r2SCAN gives Pd2CuAl (space group P4/mmm) a palladium 4d density of states at the Fermi energy per eV per palladium atom of 0.18, a copper 3d density of states at the Fermi energy per eV per copper atom of 0.093 and an aluminum 3p density of states at the Fermi energy per eV per aluminum atom of 0.29.
r2SCAN predicts that Co₆W₇ (space group R-3m) has a tungsten 5d density of states at the Fermi energy per eV per tungsten atom of 0.67 and a cobalt 3d density of states at the Fermi energy per eV per cobalt atom of 0.93.
r2SCAN predicts that AlNb₆Te (space group Pm-3) has a niobium 4d density of states at the Fermi energy per eV per niobium atom of 1.41, an aluminum 3p density of states at the Fermi energy per eV per aluminum atom of 0.49, a tellurium 5s density of states at the Fermi energy per eV per tellurium atom of 0.025 and a tellurium 5p density of states at the Fermi energy per eV per tellurium atom of 0.095.
r2SCAN gives LaNi₉Si₃ (space group C2/m) a lanthanum 5d density of states at the Fermi energy per eV per lanthanum atom of 0.33, a lanthanum 4f density of states at the Fermi energy per eV per lanthanum atom of 0.045, a nickel 3d density of states at the Fermi energy per eV per nickel atom of 0.65 and a silicon 3p density of states at the Fermi energy per eV per silicon atom of 0.31.